r²SCAN+rVV10 run on Hf₀.₅Zr₀.₅O₂ in space group Pca2₁ (No. 29), (111) film at +1% biaxial strain, one quasi-random Hf16Zr16O64 cell, uniform polarization reversal with oxygen crossing the cation planes, through Pbcm finished: V‡ per cation site = 33.25 Å³, computed band gap Eg (at the transition state) = 4.64 eV
r²SCAN+rVV10 run on hydroxylated monoclinic ZrO₂ (-111) surface with a bridging OH density of 4.5 nm⁻², reaction O-H* + Hf(MeCp)2Me(OMe) → O-Hf(MeCp)2(OMe)* + CH4 (Hf(MeCp)2Me(OMe) = methoxo(methyl)bis(methylcyclopentadienyl)hafnium), 1.33 nm² cell (remark: this method missed its lab check on barriers; includes a rearrangement of the surface; other bonds change too) finished: Ea from the adsorbed state = 0.69 eV
r²SCAN+rVV10 on rescaled PBEsol geometries run on Cu [Fm-3m], (111) surface, unreconstructed (remark: not checked against measurements) finished: vacuum work function = 4.92 eV; vs measured: work function 4.94 eV (fcc, single crystal, (111) face, photoemission)
r2SCAN meta-GGA run on bixbyite In2O3 [Ia-3], Si on In's site next to a vacancy of O, charge +3, on the In site with 6 O at 2.13 to 2.23 Å (remark: such values missed their lab check, which had only other elements) finished: initial-state ΔEB(In 3d) w.r.t. perfect crystal (avg. of 2 atoms at r = 2.7 Å from defect center, lower-valued of 2 site types at this r) = 1.40 eV, In 3d BE shift vs. defect-free bulk in the initial-state approximation (single atom 2.7 Å from the defect centre, higher-valued of 2 environments at this distance) = 1.62 eV, ΔEB(In 3d) w.r.t. perfect bulk (initial-state approx., 1 atom, 4.4 Å from defect center) = 0.70 eV
r2SCAN meta-GGA run on a-InGaZnO (In:Ga:Zn = 4:2:3), O atom (bonded to 2 In and 2 Ga; 3.68 Å from the defect) at interstitial H (charge +1; as a hydroxyl; nearest metals Zn at 2.3 Å, In at 2.4 Å, Ga at 2.5 Å, Zn at 2.7 Å and In at 3.0 Å) (remark: not checked against measurements; a learned potential made the glass; includes a lasting rearrangement of the glass; without the cell's charged background, about 0.2 eV higher per unit of positive charge; with the core hole its sign may differ) finished: initial-state O 1s core-level binding energy shift relative to the O average in the defect-free film = -0.13 eV, O 1s BE shift (initial state only, same atom, defective minus pristine) = -0.03 eV
transition-state theory on HSE06-D3(BJ)//r²SCAN+rVV10 run on amorphous HfO2 with 6.7 OH per nm², carrying the product of O-H* + RuO4 → O-RuO3(OH)*, reaction RuO3(OH)* + H2 → (RuO3(OH)·H2)* (with its H-H bond parted), 1.19 nm² cell, gas at 10 Pa (remark: not checked against measurements; one patch of a glass that a learned potential made) finished: base-10 logarithm of the per-site net rate in s⁻¹ at 150 °C, assuming no competing reactions = 3.0, base-10 logarithm of the per-site net rate in s⁻¹ at 250 °C, assuming no competing reactions = 3.0, base-10 logarithm of the per-site net rate in s⁻¹ at 350 °C, assuming no competing reactions = 3.0, base-10 logarithm of the per-site net rate in s⁻¹ at 450 °C, assuming no competing reactions = 3.1
ωB97M-V//ωB97X-D3(BJ) run on gas-phase DI process e⁻ + GaCl(AsH₃) → 2e⁻ + GaCl⁺ + AsH₃ (remark: not checked against measurements) finished: thermochemical threshold Eth(0 K) = 10.02 eV
transition-state theory on r²SCAN+rVV10 run on hydrogenated amorphous SiCN with 39 atomic percent hydrogen (simulated as Si₃₆N₂₂C₂₈H₅₄), one N2 molecule, at one cell's bottleneck, centred 2.04 Å from the nearest atom of the undisturbed glass, closest contact N to H 2.09 Å (remark: not checked against measurements; the glass is a bond-switching model; the top is approximate, as no saddle converged; uncertain by an order of magnitude or more; a real film may be far more permeable) finished: log10 permeability coefficient (mol m⁻¹ s⁻¹ Pa⁻¹) for that cell at 25 °C, dilute gas = -23.4, log10 permeability coefficient (mol m⁻¹ s⁻¹ Pa⁻¹) for that cell at 200 °C, dilute gas = -20.3, log10 permeability coefficient (mol m⁻¹ s⁻¹ Pa⁻¹) for that cell at 400 °C, dilute gas = -18.7
DFT (PBEsol) run on Ta [Im-3m], randomly placed interstitial H atoms, 3.0 per 100 lattice sites finished: N(EF) = 1.2 states/(eV atom)
r²SCAN+rVV10 run on unsupported w-GaN(0001) film (P6_3mc, 10 cation layers), 2×2 cell, with 3 × (F⁻ added on the positive face and H⁺ added on the negative face) per 35 Å² cell (remark: not checked against measurements) finished: effective CN in cation plane 1, counted from the surface toward which the polarization points = 4.2, effective CN in cation plane 2, counted from the surface toward which the polarization points = 4.0, effective CN in cation plane 3, counted from the surface toward which the polarization points = 4.0, effective CN in cation plane 4, counted from the surface toward which the polarization points = 4.0, effective CN in cation plane 5, counted from the surface toward which the polarization points = 4.0, effective CN in cation plane 6, counted from the surface toward which the polarization points = 4.0
PBE0-D3(BJ) on r²SCAN+rVV10 geometries run on a-ZrSiO₄, reaction Zr-O + H2O → Zr-OH + H-O of one molecule with one Zr-O bond, at one 2.02 Å bond picked for a low product, with the attacked Zr bonded to 6 O, and the leaving O to 3 Zr at angles of 92° and 159° to the bond (remark: a learned potential made the glass) finished: computed band gap Eg at Γ of the pristine host (no molecule present) = 6.26 eV, computed Eg (supercell, Γ, pre-reaction complex) = 6.37 eV
PBE0-D3(BJ) run on gaseous [Cu(OH)]2 finished: dipole moment = 5.55 D, HOMO energy, E_HOMO = -6.22 eV, computed frontier orbital energy gap = 3.09 eV, zero-point vibrational energy (ZPVE) = 72.6 kJ/mol, standard molar entropy at 298 K = 346 J/(mol K), harmonic wavenumber of the strongest infrared band = 790 cm-1
optB88-vdW//rev-vdW-DF2 run on SiClI2 adsorbed on Si-terminated ZrSi2(021) (axes c < a < b) (remark: the same calculation in rev-vdW-DF2 missed its lab check) finished: formation energy relative to HCl(g), SiH₄(g), HI(g) and H₂(g) = -3.59 eV
DFT (PBEsol) run on NH₂/H-terminated AlN(10-10) (one NH₂ on each surface Al, one H on each surface N), band of the antisymmetric N-H stretch of weakly hydrogen-bonded NH2 bonded to Al and Hf (one mode per cell) at the reacting site after the step N-H* + Hf(NEtMe)4 → N-Hf(NEtMe)3* + HNEtMe, 0.9 nm² cell (remark: the product may have lower forms) finished: average length of the bonds undergoing the stretching vibration = 1.034 Å
rev-vdW-DF2 run on reaction RhCp(CO)2* + O* → Rh(cyclo[CCHCHCHCH])(CO)2* + OH* on Rh(111) precovered with 10.2 O per nm², 1.57 nm² cell finished: breaking C-H bond distance at the TS = 1.35 Å, forming H-O bond distance at the TS = 1.23 Å, ν_imag of the transition state (magnitude, slab frozen) = 1194 cm-1, net charge on the adsorbate at the saddle point (Bader partitioning) = -0.27 e, ΔE_ZPE‡ for the forward reaction = -0.16 eV
r2SCAN meta-GGA run on a-InGaZnO (In:Ga:Zn = 2:1:1), In atom (with a share of the trapped electrons; neighbours O at 2.11, 2.20, 2.28 and 2.28 Å; nearest metal In at 2.91 Å; 2.24 Å from the defect) at an O vacancy (charge 0; the missing O was bonded to 4 In; nearest metals In at 1.9 Å, In at 2.2 Å, In at 2.6 Å, In at 2.7 Å and Zn at 3.2 Å) (remark: not checked against measurements; a learned potential made the glass; with the core hole its sign may differ) finished: initial-state In 1s core-level binding energy shift relative to the In average in the defect-free film = 0.10 eV, In 1s BE shift (initial state only, same atom, defective minus pristine) = 0.01 eV
r²SCAN+rVV10 on rescaled rev-vdW-DF2 geometries run on near-surface diffusion of S away from the bulk in Al/Sc-terminated Al₃Sc(111), 1.1 S atoms/nm², from its most stable site 2.15 to 4.3 Å deep to that up to 2.15 Å deep (remark: not checked against measurements; metastable, as a structure with a displaced host atom lies over 1 eV lower; the saddle leads to a state with a displaced host atom) finished: overall activation energy (no ZPE) = 0.26 eV
harmonic transition-state theory on RPBE//rev-vdW-DF2 run on cleavage of AlH(CH₃)Cl* into AlHCl* and CH₃* on γ-TiAl(110) terminated by Al finished: log10(k1/s⁻¹), forward step, T = 200 °C = 7.0, log10(k1/s⁻¹), forward step, T = 300 °C = 8.0, log10(k1/s⁻¹), forward step, T = 400 °C = 8.7, log10 of the reverse rate constant in s⁻¹ at 300 °C, per site at unit coverages = 9.9, log10 of the fraction of gas-phase collisions with the surface that lead to reaction at 300 °C = -0.2
rev-vdW-DF2 on r²SCAN+rVV10 geometries run on single Bi atom on freestanding monolayer h-BN with a divacancy (remark: not checked against measurements; leaving the opening costs more) finished: out-of-plane migration barrier through the layer from the landing site = 2.63 eV
r²SCAN-D4//rev-vdW-DF2 run on gaseous ZnC9H21NO in the saturated vapor over solid Zn2(C7H16NO)2(Et)2 (C7H16NO has SMILES CN(C)CCC(C)(C)[O-]), molecular crystal, space group P21/c, 2 formula units per primitive cell (remark: the same calculation in rev-vdW-DF2 missed its lab check on differences between like compounds; melting and decomposition are ignored; this method overstates metal-organics' vapor pressures, on average over tenfold) finished: equilibrium mole fraction at the temperature corresponding to a vapor pressure of 1 mmHg = 1.1e-06
scalar-relativistic LDA run on two-atom system of uncharged B and Y in free space, lowest electronic state found, classical scattering by the repulsive part of the potential, by centre-of-mass energy (remark: not checked against measurements) finished: diffusion cross section at 100 eV = 2.38 Å², diffusion cross section at 300 eV = 1.33 Å², diffusion cross section at 1000 eV = 0.594 Å², diffusion cross section at 3000 eV = 0.247 Å²
RPBE//r²SCAN+rVV10 run on Ru(0001) + 4.0 F nm⁻² (terrace), etch step *RuF5 + *F → RuF6(g) (the Ru is an adatom, and takes F from the terrace), 1.01 nm² cell (remark: not checked against measurements; the open-shell product is less sure) finished: energy of reaction with the products at infinite separation = 3.71 eV, desorption energy of the gas-phase product from its most stable adsorbed configuration found = 3.11 eV
HSE06 hybrid DFT run on a Si dangling bond (backed by three O) near the interface of SiO2 on Si0.75Ge0.25(001) strained to Si, 3.6 Å into the amorphous SiO2 from interface 2, total charge 0, reaction: Si• + H2 → Si-H + H (remark: one path at one site in one model; the products have a lower arrangement; this method missed its lab check) finished: energy of the transition state relative to the final state = 0.16 eV, total-energy change from initial to final state = 0.31 eV
rev-vdW-DF2//r²SCAN+rVV10 run on LaF₃ (0001) surface, reaction La(DME)* + 3 F* → La vacancy + LaF3(DME)(g) (DME = 1,2-dimethoxyethane) at a top La atom (originally bonded to 9 F), 1.33 nm² cell (remark: not checked against measurements) finished: energy change on desorption of the etch product = 4.96 eV